Simulation summary

formula & symmetry & theory & remark & E_form [eV per atom] \\
\hline
BaGeP2 & #122 & LDA & - & -0.6 \\
CdNi6Ta & #123 & r2SCAN+rVV10 & - & -0.1 \\
Al4NbZr & #216 & PBEsol & - & -0.4 \\
AgNiCa & #74 & PBEsol & - & -0.2 \\
AlB4As5 & #160 & PET-MAD-S 1.6 (machine-learned potential) & - & -0.1 \\
ordered In0.625Al0.375N & #8 & r²SCAN & - & -0.6 \\
Sn3PbF4Br4 & Cm & rVV10 & - & -1.8 \\
HfZr2NbN4 & Pmm2 & RPA@r2SCAN & - & -1.6 \\
La2VNiO6 & R-3 & HSE06 & not the ground state & -2.9 \\
Sc6Mg2C & #225 & r²SCAN & - & -0.3 \\
ordered Hg0.25Zn0.75S0.5Te0.5 & #156 & r²SCAN & - & -0.5 \\
Sn3S2Se4 & #156 & rVV10 & - & -0.4 \\